DFT results

With rev-vdW-DF2//r²SCAN+rVV10, we obtain for the reaction O-H* + ZnEt2 → O-ZnEt* + C2H6 (first ligand exchange) on hydroxylated wurtzite ZnO(0001) with 5.6 bridging OH/nm² (in-plane supercell area 1.08 nm²) (remark: r2SCAN+rVV10 missed its lab check on barriers; a barrierless path may exist; a higher saddle may lie on the way; the polar slab has an unscreened field) an E$_{a}$ from an intermediate of 0.98 eV, a TS energy vs. separated reactants of -0.62 eV and a backward barrier from the adsorbed products of 1.00 eV. With harmonic transition-state theory on RPBE//rev-vdW-DF2, we obtain for the reaction Ru(C2H5)Cp(CO)* → Ru(C2H5)(Cp)* + CO* on Ru(10-15) (remark: the barrier may be far too high, as the path may not begin at the reactant's lowest pose) a log10(k$_{f}$/s⁻¹) at 200 °C of 8.3, a log10(k$_{f}$/s⁻¹) at 300 °C of 9.2, a log10(k$_{f}$/s⁻¹) at 400 °C of 9.8 and a log10 of the reverse reaction rate per site in s⁻¹ at unit coverages and 300 °C of 10.2. With HSE, we obtain for interstitial O in zinc-blende GaAs (F-43m) (in its lowest form at each charge) (remark: a charge isn't stable at this strain) a CTL (0/-2) referenced to the valence band edge, cell volume changed hydrostatically by +1.5% of 1.286 eV. With HSE06-D3(BJ)//r²SCAN+rVV10, we obtain for the reaction Ga* + 3 F* + 2 HNMe2(g) → Ga vacancy + GaF(NMe2)2(g) + 2 HF(g) at a top Ga atom (originally bonded to 5 F) on GaF3(01-12) at its fivefold site (2.01 nm² cell) (remark: r2SCAN+rVV10 missed its lab check on which materials etch) an overall reaction energy per atom removed of 4.91 eV. With ωB97M-V//ωB97X-D3(BJ), we obtain for gaseous PdCp (name: (cyclopentadienyl)palladium) (remark: not checked against measurements) a vertical detachment energy of the rearranged negative ion of 1.63 eV. Calculations on Ga on Si's site next to N on O's site in alpha-quartz SiO2 (P3221) (charge 0, spin 1, about C1 symmetry, nucleus: N with 1 Si at 1.77 Å and 1 Ga at 2.00 Å, part of the defect and with the most spin) with r²SCAN on HSE06 geometries (remark: in a test radical the isotropic part was over 25% off the all-electron value) yield an isotropic part of the nitrogen-14 hyperfine tensor of 50.7 MHz and a dipolar hyperfine coupling T of ¹⁴N (A∥ = A$_{iso}$ + 2T) of -21.8 MHz. With HSE, we obtain for P on In's site near the interface of HfO2 on In-terminated InP(001) (3.6 Å into the InP from interface 1, the upper cation-terminated (001) face of InP against HfO2, at a site bonded to 4 P) (remark: one site in one model; a metastable level; includes a wider rearrangement of the stack; its depth differs with its charge; this method missed its lab check) a thermodynamic charge-state transition energy (+1/0) measured from the valence band top of amorphous HfO$_{2}$ of 2.84 eV and a (+1/0) charge transition level below the CBM of amorphous HfO$_{2}$ of 2.72 eV. With r²SCAN + a Boltzmann size-effect model, we obtain for nickeline (NiAs) (P63/mmc) (averaged over orientations, single crystal with fully diffuse surfaces) (remark: not checked against measurements; its bulk resistivity comes from a calculation that missed its lab check; the lattice has imaginary phonons at 295 K in one or more functionals) a 295 K resistivity of a 5 nm-thick film of 23.1 μΩ·cm, a 295 K resistivity of a 10 nm-thick film of 18.8 μΩ·cm, a 295 K resistivity of a 20 nm-thick film of 16.7 μΩ·cm and a 295 K resistivity of a 50 nm-thick film of 15.4 μΩ·cm. With r²SCAN with semicore states, we obtain for a Ga atom (bonded to 5 O at 1.81 to 2.14 Å) in amorphous InGaZnO$_{4}$ generated with a cooling rate of 270 K/ps (non-defective cell, melt-quench realization 5) (remark: such values missed their lab check; a learned potential made the glass) a ⁷¹Ga C_Q of -26.6 MHz. With r²SCAN, we obtain for an In atom (bonded to 6 O; 3.25 Å from the defect) at interstitial H (charge +1; as a hydroxyl; nearest metals In at 2.6 Å, In at 2.7 Å, Zn at 2.9 Å, In at 3.2 Å and In at 3.3 Å) in amorphous In-Ga-Zn-O (In:Ga:Zn = 4:2:3) (remark: not checked against measurements; a learned potential made the glass; without the cell's charged background, about 0.2 eV higher per unit of positive charge; with the core hole its sign may differ) a ΔE$_{B}$(In 1s, initial state) with respect to the pristine-film In average of 0.17 eV and an In 1s binding energy shift without final-state effects, relative to the same atom in the absence of the defect of 0.12 eV. With RPBE + dilute-defect thermodynamics with r²SCAN vibrations, we obtain for interstitial Rh in Rh2Si (Pnma) (Rh-Rh dumbbell on Rh's site, oriented about ⟨010⟩) (remark: not checked against measurements) a lg c$_{d}$ at thermal equilibrium, 400 °C, stoichiometric material, c$_{d}$ per lattice site of -25.6, a lg c$_{d}$ at thermal equilibrium, 400 °C, +0.2 at.% Rh off stoichiometry, c$_{d}$ per lattice site of -23.2 and a lg c$_{d}$ at thermal equilibrium, 400 °C, +0.2 at.% Si off stoichiometry, c$_{d}$ per lattice site of -30.3. Calculations on an O atom (bonded to 1 Ga and 3 Zn; 3.66 Å from the defect) at an O vacancy holding one H (charge -1; as H on metal; the missing O was bonded to 4 Zn; nearest metals Zn at 1.6 Å, Zn at 1.8 Å, Zn at 1.9 Å, Zn at 2.1 Å and Zn at 2.9 Å) in amorphous Ga-Zn oxide (Ga:Zn = 1:2) with r²SCAN (remark: not checked against measurements; a learned potential made the glass; it may ionize in a larger cell; metals trap two of the electrons, and in HSE06 such forms are almost never as stable as charge +1; without the cell's charged background, about 0.2 eV higher per unit of positive charge; with the core hole its sign may differ) yield a ΔE$_{B}$(O 1s, initial state) with respect to the pristine-film O average of 0.37 eV and an O 1s binding energy shift without final-state effects, relative to the same atom in the absence of the defect of -0.09 eV. Calculations on an anatase cell of 8 TiO$_{2}$ units with indium replacing 1 of the titanium atoms and 1 Li in the interstices (energetically most favorable arrangement found, no external stress, Cm space group, axes of the anatase parent cell with a ≤ b) with r²SCAN+rVV10 (remark: not checked against measurements; the cell is polar, so this may be a frozen ferroelectric's response; includes local shifts around the defects) yield an ionic polarization calculated from formal charges of 4.7 μC/cm2. With r²SCAN on r²SCAN+rVV10 geometries, we obtain for the reaction Si-OH + HF → Si-F + H2O of one molecule with one Si-OH bond in a-SiO$_{2}$ with OH:Si = 1:6 (Si$_{36}$O$_{75}$H$_{6}$ cell) (one typical bond, r(Si–O) = 1.61 Å, CN(attacked Si) = 4 O, CN(leaving O) = 1 H + 1 Si, θ at O = 127° relative to the bond) (remark: the same calculation in r2SCAN+rVV10 missed its lab check on reaction energies; the glass is a bond-switching model) a reaction energy E$_{rxn}$ (w.r.t. the isolated molecule and bare glass, by-product outgassed, negative if downhill) of -0.33 eV. Calculations on copper–ligand bond scission Cu(CH$_{3}$N(CH$_{3}$)CH$_{2}$CH(CH$_{2}$)O)* → Cu* + CH$_{3}$N(CH$_{3}$)CH$_{2}$CH(CH$_{2}$)O* on Al-terminated θ-CuAl$_{2}$(001) with harmonic transition-state theory on r²SCAN+rVV10//rev-vdW-DF2 (remark: the same calculation in rev-vdW-DF2 missed its lab check on barriers; the surface itself rearranges) yield a log10 of the reverse reaction rate per site in s⁻¹ at unit coverages and 300 °C of 6.9. Calculations on an O vacancy with added 2 H near the interface of HfO2 on Si(001) (0.3 Å into the amorphous HfO2 from interface 1, the upper (001) face of Si against HfO2) with HSE (remark: one site in one model; one charge is only metastable; the passivant doesn't stay bonded at the defect; its depth differs with its charge; this method missed its lab check) yield a +4/+2 CTL with respect to the VBM of Si of -0.16 eV, a +3/+2 CTL with respect to the VBM of Si of -0.37 eV and a +2/+1 CTL with respect to the VBM of Si of 2.12 eV.